DFT results

Crystal; Case; Method; Activation barrier for hopping [eV]
zinc blende GaAs; interstitial chlorine diffusion, path: the lowest for long-range travel, charge +1; DFT-r2SCAN; 1.17